Calculated properties

Task: estimate the rev-vdW-DF2 result for the band of the antisymmetric C-H stretch of CH3 bonded to O (2 modes per cell) at the reacting site after the step O-HfCl3* + MeOH → O-HfCl2(OMe)* + HCl (earlier: HfCl4 binds at O-H and loses Cl as HCl) on α-cristobalite SiO2(101) with 4.9 single silanols per nm² (1.6 nm² cell) (remark: the product may have lower forms).
Answer: d_avg of the bonds involved in the stretching mode 1.103 Å